Computed values

Crystal & Space group & Case & Functional & Average volume per atom [Å³/atom] \\
\hline
GdTe$_2$ (gadolinium ditelluride) & #129 & +1% axial strain in the [001] direction & PBEsol & 28.5 \\